DFT-PBEsol run on ZnS (wurtzite), Mg content 50% of cation sites, stress-free, one quasi-random Zn24Mg24S48 cell (remark: not checked against measurements) finished: ε⊥(0) relative to c at fixed strain = 7.68, static dielectric constant along c at fixed strain = 8.22, ε∞ perpendicular to c = 4.98, extraordinary component of the high-frequency dielectric tensor, E ∥ c = 5.09
DFT-r2SCAN run on wurtzite GaN with Be on 4.17% of the cation sites and Hf on 4.17% of the cation sites, stress-free, one quasi-random Ga44Be2Hf2N48 cell (remark: not checked against measurements) finished: ε⊥(0) relative to c at fixed strain = 9.87, static dielectric constant along c at fixed strain = 11.04
DFT-r2SCAN run on Li-substituted wurtzite ZnO, 4.17% on cation sites, with 2.08% of O sites vacant to compensate, stress-free, one quasi-random Zn46Li2O47 cell (remark: not checked against measurements) finished: ε⊥(0) relative to c at fixed strain = 8.61, static dielectric constant along c at fixed strain = 9.53
DFT (LDA) run on wurtzite GaN with Li on 16.7% of the cation sites and Ta on 16.7% of the cation sites, stress-free, one quasi-random Ga32Li8Ta8N48 cell (remark: not checked against measurements; the gap is narrow, which makes responses unsure) finished: ε⊥(0) relative to c at fixed strain = 13.09, static dielectric constant along c at fixed strain = 17.93
DFT-PBEsol run on wurtzite GaN with Sr on 8.33% of the cation sites and Sn on 8.33% of the cation sites, stress-free, one quasi-random Ga40Sr4Sn4N48 cell (remark: not checked against measurements) finished: ε⊥(0) relative to c at fixed strain = 11.44, static dielectric constant along c at fixed strain = 12.81
DFT-r2SCAN run on Ca and Zr co-doped wurtzite GaN (16.7% and 16.7% of cation sites, respectively), (0001) film at -2% biaxial strain, one quasi-random Ga32Ca8Zr8N48 cell (remark: not checked against measurements) finished: ε⊥(0) relative to c at fixed strain = 11.39, static dielectric constant along c at fixed strain = 13.41
r²SCAN+rVV10 run on Mg and Si co-doped wurtzite Al₀.₆₇Sc₀.₃₃N (2.08% and 2.08% of cation sites, respectively), stress-free, one quasi-random Al30Sc16SiMgN48 cell finished: ε⊥(0) relative to c at fixed strain = 9.42, static dielectric constant along c at fixed strain = 12.93
r²SCAN+rVV10 run on ZnO (wurtzite), Ca content 25% of cation sites, (0001) film at +3% biaxial strain, one quasi-random Zn36Ca12O48 cell (remark: not checked against measurements) finished: ε⊥(0) relative to c at fixed strain = 9.01, static dielectric constant along c at fixed strain = 11.44